r2SCAN+rVV10 shifted to the HSE06 gap predicts that C13H14FNO7S (P21, monoclinic) has an a-axis refractive index at 589 nm of 1.55, a real part of the refractive index for E ∥ b at 589 nm of 1.86 and a refractive index along c* at a wavelength of 589 nm of 1.92.
r²SCAN predicts that La3Pd4Al7 (C2/m, monoclinic) has an average La Bader charge of 1.41 e, an average Pd Bader charge of -2.29 e and an average Al Bader charge of 0.70 e.
r2SCAN+rVV10 predicts that C29H20CoN2O3P (C2, monoclinic) has an energy above the convex hull of 290 meV atom⁻¹, a cohesive energy (E_coh) of 5.34 eV atom⁻¹ and a density ρ of 1.49 g/cc.
r2SCAN+rVV10 predicts that Y3BiSe2 (P-3m1, trigonal) has a heat of formation of -1.72 eV atom⁻¹.
r²SCAN predicts that Mg2NiIr3Ge4 (P-4m2, tetragonal) has an ε2^inter(0.5 eV) of 80, an ε2^inter(0.75 eV) of 62, an ε2^inter(1 eV) of 35, an ε2^inter(1.25 eV) of 30, an ε2^inter(1.5 eV) of 27 and an ε2^inter(2 eV) of 21.
r²SCAN gives VNiRhZn (P4mm, tetragonal) a volume per atom of 12.8 Å3/atom.
r²SCAN gives Y2ScHfN4 (P2/m) an elastic stiffness constant C46 of 3.0 GPa.
r²SCAN gives Ba2Cu5Si4 (C2/m, monoclinic) a reflectivity at 450 nm of 42 %, a reflectivity at 550 nm of 47 %, a reflectivity at 633 nm of 49 % and a reflectivity at 650 nm of 49 %.
r²SCAN predicts that Sc4Rh7Si6 (Im-3m) has a Bader volume averaged over Sc sites of 10.1 Å^3, a Bader volume averaged over Rh sites of 18.3 Å^3 and a Bader volume averaged over Si sites of 14.7 Å^3.
r²SCAN predicts that Ti2Ir (I4/mmm, tetragonal) has a partial DOS of Ti 3d states at EF per eV and Ti atom of 0.38 and a partial DOS of Ir 5d states at EF per eV and Ir atom of 0.16.
r2SCAN+rVV10 predicts that Na3CrPu2Te6 (C2/m) has a 3d-projected electron count per Cr site in the occupied bands of 4.7, a centre of gravity of the occupied Cr 3d states with respect to the top of the valence band of -2.55 eV, a 6d-projected electron count per Pu site in the occupied bands of 2.1, a 5f-projected electron count per Pu site in the occupied bands of 5.4, a centre of gravity of the occupied Pu 5f states with respect to the top of the valence band of -1.15 eV and a 5s-projected electron count per Te site in the occupied bands of 1.7.
r2SCAN+rVV10 predicts that Y3SbAs2 (P-3m1, trigonal) has an elastic stiffness constant C11 of 138 GPa, an elastic stiffness constant C12 of 37.8 GPa, an elastic stiffness constant C13 of 53.1 GPa, an elastic stiffness constant C33 of 129 GPa, an elastic stiffness constant C44 of 66.7 GPa and an elastic stiffness constant C14 of 19.4 GPa.
r²SCAN predicts that Sr7W4O19 (C2/m) has a B/G of 2.19, a longitudinal sound velocity of 5.13 km/s, a shear sound velocity of 2.73 km/s, an average sound speed v_avg of 3.05 km/s, a Debye characteristic temperature of 384 K and an amorphous limit of the lattice thermal conductivity of 1.1 W/m·K.
r²SCAN gives CoTi2Te4 (C2/m, monoclinic) a N(EF) with SOC of 0.56 per eV per atom.
r²SCAN predicts that SrPd4Au2 (I4/mmm, tetragonal) has a spectral width of the indefinite-permittivity range of 0.00 eV and an interband ε2 averaged over 800–2500 nm of 32.
r2SCAN with spin–orbit coupling gives BaGaNbO5 (C2/c, monoclinic) an energy separation of the spin-split valence bands of 0.00 meV, a linear-in-k valence-band spin-splitting parameter of 0.00 eV Å, a SOC-induced conduction-band spin splitting of 0.00 meV and a linear spin-splitting coefficient of the conduction band of 0.00 eV Å.